Q: What does DFT (r2SCAN) give for CsTi2Ru4As2 (I4/mmm)?
A: The formation energy is -0.5 eV atom⁻¹.

Q: What does DFT (r2SCAN) give for RhPd$_{3}$In$_{3}$Ga (#129)?
A: The formation energy is -0.5 eV atom⁻¹.

Q: What does DFT (r2SCAN) give for Hf2Co (Fd-3m)?
A: The bulk modulus is 142 GPa.

Task: estimate the derived from HSE06, and from the study of self-trapping (r2SCAN, with the carrier's self-interaction removed), with any spin-orbit correction result for Zn7Ge(SH)12Cl4 (C2).
Answer: calculated band gap (including any spin-orbit correction) minus the self-trapped hole level depth 2.19 eV

Task: estimate the DFT (r2SCAN) result for BaPb$_{7}$Zr$_{7}$TcO$_{24}$ (#146) (remark: the magnetic order is undecided).
Answer: largest local moment 1.70 Bohr magnetons and magnetization 0.06 T

Task: estimate the DFT (r2SCAN) result for the (101) surface of AgCd2AlS4 (I-42m).
Answer: ionization potential (IP) 6.0 eV

Task: estimate the r2SCAN+rVV10 result for InSn$_{2}$Bi (#59).
Answer: magnetic moment per atom 0.0 μ_B/atom

Q: What does optB86b-vdW give for germanium monosulfide (#186)?
A: The calculated offset of the lowest direct gap above the band gap E$_{g}$ in a free-standing single layer is 0.21 eV, the monolayer ionization potential is 6.36 eV, the work function difference ΔΦ between the two faces of a free-standing layer is 0.68 eV, the calculated ΔE$_{g}$ (free-standing 1L − bulk) is 2.32 eV and the isolated-layer net areal moment density m/A is 0 μB per nm².

Q: What does DFT (r2SCAN) give for CuAuAl2O4 (P-6m2)?
A: The bulk modulus is 192 GPa.

Q: What does DFT (r2SCAN) give for the (103) surface of MgNiAl2 (P4/mmm) (no spin)?
A: The work function φ is 4.0 eV.

Task: estimate the r2SCAN+rVV10 result for the (10$\bar{1}$) face of Hf$_{2}$CI$_{2}$ (#11).
Answer: E$_{surf}$ 0.1 J m⁻²

Q: What does DFT (r2SCAN) give for Ti4TcO10 (I41/a)?
A: The largest local moment is 1.63 Bohr magnetons, the magnetization is 0.00 T and the FM stabilisation energy against the most favourable competing order is -8 meV per magnetic atom.

Q: What does derived from HSE06, and from the study of self-trapping (r2SCAN, with the carrier's self-interaction removed), with any spin-orbit correction give for BiMg$_{2}$O$_{2}$(AsO$_{4}$) (#62)?
A: The calculated electron polaron level relative to the valence band maximum, with any spin-orbit correction to E$_{g}$ is 3.00 eV.

Task: estimate the DFT (r2SCAN) result for Fe$_{8}$Co$_{16}$Sn$_{7}$Si (#225).
Answer: calculated energy gap 0.0 eV

Q: What does r2SCAN+rVV10 give for ordered In$_{0.5}$Ga$_{0.5}$Te (#186)?
A: The formation energy is -0.4 eV atom⁻¹.

Task: estimate the DFT (r2SCAN) result for cadmium pyroniobate (#46).
Answer: formation energy -2.4 eV atom⁻¹